Simulation summary

PBEsol run on gallium aluminum arsenide GaAlAs2 (P-4m2), +5.4% shear strain between [100] and [001] (remark: doubtful) finished: static dielectric constant = 14
PBEsol run on Ag2HgSiSe3Te (Cm) finished: lattice constant a = 8.492 Å, lattice constant b = 8.344 Å, lattice constant c = 7.248 Å, density = 6.368 g/cm³, mean distance to the nearest neighbour = 2.454 Å, β of the conventional cell = 124.8 °